Simulation summary

With OFR2, we obtain for an In(Te) center in tellurium (#152) (1 in 27) a theoretical gap between the highest occupied and lowest unoccupied levels of 0.000 eV.

With HSE06+D3(BJ), we obtain for Fe substituting for Mo (next to 5 S and 1 Te) in W2Mo2S7Te (Pm) (1 in 4) (remark: doubtful: the cell isn't fully relaxed) a theoretical gap between the highest occupied and lowest unoccupied levels of 0.000 eV, a net μ_spin per cell of 2.5 μB and a highest spin moment of any atom of 3.246 μB.

With LDA, we obtain for a neutral V(Te) center (site 6 of 6) in Hg₅ZnTe₆ (#156) (48-atom cell) a theoretical gap between the highest occupied and lowest unoccupied levels of 0.000 eV.

Calculations on a Cu(Li) center (13-fold site) in Li₂Sb (#159) (1 in 36) with vdW-DF yield a theoretical gap between the highest occupied and lowest unoccupied levels of 0.000 eV.

Calculations on a Be(Si) center (site 2 of 3) in open-framework elemental silicon (Si24) (4.17% Be) with GFN1-xTB (tight binding) yield a theoretical gap between the highest occupied and lowest unoccupied levels of 0.000 eV.

With HISS, we obtain for stannite Cu2CdSnS4 (I-42m) a theoretical gap between the highest occupied and lowest unoccupied levels of 1.480 eV.

With TASK, we obtain for a Ca(Tl) center in Tl₂PdHg₂Cl₈ (#12) (1 in 4) a theoretical gap between the highest occupied and lowest unoccupied levels of 0.000 eV.

Calculations on a Ti(Al) center in ordered In₀.₅Al₀.₅O (#166) (1 in 7) with WC yield a theoretical gap between the highest occupied and lowest unoccupied levels of 0.000 eV.

Calculations on a Hg(In) center in barium indium oxide (#123) (1 in 8) with PBEsol0 yield a theoretical gap between the highest occupied and lowest unoccupied levels of 0.000 eV.

Calculations on Pb substituting for Hf in HfTe5 (Cmcm) (1 in 6) with LDA yield a theoretical gap between the highest occupied and lowest unoccupied levels of 0.000 eV.

With GW (G₀W₀@r²SCAN), we obtain for a Ga(Ca) center in calcium difluoride (#62) (1 in 8) a theoretical gap between the highest occupied and lowest unoccupied levels of 4.036 eV.

With GGA-PBEsol, we obtain for a N(O) center (site 8 of 8) in Al₂TaNbO₈ (#8) (6.25% N) a theoretical gap between the highest occupied and lowest unoccupied levels of 0.567 eV.

Calculations on a Bi(Sn) center (site 2 of 2) in ordered Sn₀.₅Ge₀.₅O₂ (#47) (1 in 6) with vdW-DF3-opt2 yield a theoretical gap between the highest occupied and lowest unoccupied levels of 0.000 eV.

With HSE, we obtain for a Ge(Ga) center (next to 4 As) in In₂Ga₂As₃Sb (#25) (1 in 8) a theoretical gap between the highest occupied and lowest unoccupied levels of 0.000 eV.

Calculations on a Mg(Cu) center in stannite Cu₂CdGeTe₄ (1 in 8) with HSE yield a theoretical gap between the highest occupied and lowest unoccupied levels of 0.000 eV.

With HSE, we obtain for a neutral Y vacancy in SrYAgSTe2 (Cmcm) (36-atom cell) a theoretical gap between the highest occupied and lowest unoccupied levels of 0.000 eV.

With HSE, we obtain for a neutral V(As) center (site 4 of 4) in In₇N₂PAs₄ (#44) (28-atom cell) a theoretical gap between the highest occupied and lowest unoccupied levels of 0.000 eV.

With r²SCANh, we obtain for a neutral Zn interstitial in CsCdZn3As3 (Pmm2) (32-atom cell) a theoretical gap between the highest occupied and lowest unoccupied levels of 0.000 eV.

With r²SCAN+D3(BJ), we obtain for a neutral V(S) center (site 3 of 6) in HfZr₃S₆Se₂ (#1) (24-atom cell) (remark: doubtful: the moment doesn't fit the electron count, so bands are partly filled on this k-mesh) a theoretical gap between the highest occupied and lowest unoccupied levels of 0.000 eV.

Calculations on a neutral V(Ge) center (site 5 of 6) in Ge₁₁Si (#115) (48-atom cell) with HSE yield a theoretical gap between the highest occupied and lowest unoccupied levels of 0.000 eV.

With GGA-PBEsol, we obtain for a neutral V(As) center (site 4 of 4) in Ga₆PAs₄Sb (#8) (36-atom cell) a theoretical gap between the highest occupied and lowest unoccupied levels of 0.000 eV.

With r²SCAN, we obtain for AgCuHgGeSe4 (I-4) a theoretical gap between the highest occupied and lowest unoccupied levels of 0.000 eV.

Calculations on TmAl3B4O12 (R32) with HSE yield a theoretical gap between the highest occupied and lowest unoccupied levels of 4.618 eV and a highest spin moment of any atom of 1.963 μB.

With DD-RSH-CAM, we obtain for a Na(Al) center in cubic double perovskite strontium aluminum niobate (1 in 4) a theoretical gap between the highest occupied and lowest unoccupied levels of 2.990 eV, a net μ_spin per cell of 2 μB and a highest spin moment of any atom of 0.707 μB.

Calculations on a B(Al) center in Ga₃AlAs₂Sb₂ (#35) (1 in 4) with AM05 yield a theoretical gap between the highest occupied and lowest unoccupied levels of 0.127 eV.

With PBEsol+SOC, we obtain for vanadium substituting for Cd in cadmium germanium diphosphide chalcopyrite (25% V) a theoretical gap between the highest occupied and lowest unoccupied levels of 0.000 eV.

Calculations on S substituting for Se (site 2 of 3) in Pb4SnSe5 (R-3m) (20% S) with HISS+SOC yield a theoretical gap between the highest occupied and lowest unoccupied levels of 0.098 eV.

With r²SCAN+D3(BJ), we obtain for a neutral In vacancy (site 5 of 6) in In2PSb (P3m1) (36-atom cell) a theoretical gap between the highest occupied and lowest unoccupied levels of 0.000 eV.

With GGA-PBEsol, we obtain for Mg substituting for Si (site 3 of 7) in 21R-SiC (R3m) (14.3% Mg) a theoretical gap between the highest occupied and lowest unoccupied levels of 0.000 eV.

Calculations on an In(Cd) center (site 1 of 4) in Cd₄Hg₄S₅Te₃ (#6) (1 in 8) with optB88-vdW yield a theoretical gap between the highest occupied and lowest unoccupied levels of 0.000 eV.

Calculations on BaCuCoF₆ (#5) with LC-ωPBE yield a theoretical gap between the highest occupied and lowest unoccupied levels of 8.827 eV and a highest spin moment of any atom of 2.702 μB.

With HSE06+D3(BJ), we obtain for a Se(S) center (site 1 of 4) in Zr₂TiVS₈ (#164) (1 in 24) a theoretical gap between the highest occupied and lowest unoccupied levels of 0.000 eV, a net μ_spin per cell of 3 μB and a highest spin moment of any atom of 1.512 μB.